Crystal; Case; Method; Remark; O 1s BE (vs. E_vac of the adsorbate-free surface, one-point calibration to experiment) [eV]; O 1s BE shift from the substrate signal [eV]
am-SiO₂ with a surface OH concentration of 4.1 per nm²; "O atom (in a molecule with no bond to the surface; bonded to C; accepting 2 H bonds from O) of intact adsorbed HCHO, θ = 0.69 nm⁻²"; PBEsol ΔSCF on r²SCAN+rVV10 geometries; "its lab check passed, but had no case like this; one small patch, and a learned potential made the glass; the surface is metastable, as it has a lower form; at best metastable, as a reacted form is lower; less sure, as electrons probably drifted into a level that the hole pulls down"; 539.67; 1.51